Ta3As5 in Pmmm
functional: r²SCAN
lattice parameter along the a axis: 3.266 Å
lattice parameter b: 4.468 Å
unit-cell parameter c: 9.349 Å
ρ: 11.17 g/cm³
average nearest-neighbor distance: 2.723 Å

SnCSi₂O₈ in P3, trigonal
functional: PBEsol
remark: doubtful: it includes the strain energy of another functional's geometry
ΔEf: -2.0 eV atom⁻¹